[DFT (LDA)] monoclinic TaNbW₂Si₄C₈ (Cm): electronic density of states near the Fermi level (within about 0.4 eV) = 0.347 states/eV per atom